When the reaction Ru(C6H6)* → Ru* + C6H6* on Ru/Si-terminated CsCl-type RuSi(110) is calculated with rev-vdW-DF2 (remark: this method puts whole depositions too far uphill), the reaction energy for separately adsorbed reactants and products is 1.65 eV.
When the reaction CH3C(C)CH3* → CH3C(C)CH2* + H* on Rh(111) is calculated with rev-vdW-DF2 (remark: not checked against measurements), the reaction energy for separately adsorbed reactants and products is 0.03 eV.